Simulation summary

Q: What does r²SCAN+rVV10 give for wurtzite GaN with 29.2% Sc on the cation sublattice (no applied stress, one SQS realization with cell contents Ga<sub>34</sub>Sc<sub>14</sub>N<sub>48</sub>)?
A: The mean Born effective charge of Ga, ⊥ c is 2.70 e, the average Born effective charge of Ga along the c axis is 2.79 e, the mean Born effective charge of Sc, ⊥ c is 3.03 e, the average Born effective charge of Sc along the c axis is 3.29 e, the mean Born effective charge of N, ⊥ c is -2.80 e and the average Born effective charge of N along the c axis is -2.94 e.

Task: estimate the r²SCAN+rVV10 result for w-GaN with 4.17% P on the anion sublattice (unstrained Ga<sub>48</sub>P<sub>2</sub>N<sub>46</sub> supercell).
Answer: mean Born effective charge of Ga, ⊥ c 2.64 e, average Born effective charge of Ga along the c axis 2.79 e, mean Born effective charge of N, ⊥ c -2.68 e, average Born effective charge of N along the c axis -2.81 e, mean Born effective charge of P, ⊥ c -1.57 e and average Born effective charge of P along the c axis -2.14 e